Task: estimate the PBE+D3(BJ) result for MoZrSe2Te2 (space group P3m1, no. 156).
Answer: theoretical density 6.934 g/cm³, average nearest-neighbor distance ⟨d_NN⟩ 2.678 angstrom, lattice parameter a 3.528 angstrom, unit-cell parameter c 13.34 angstrom and ⟨d⟩ from the Zr site to its 6 NNs 2.777 angstrom

Q: What does PBE give for HfWO4 (space group Cmmm, no. 65) (remark: doubtful: it includes the strain energy of another functional's geometry)?
A: The E_form is -2.44 eV atom⁻¹.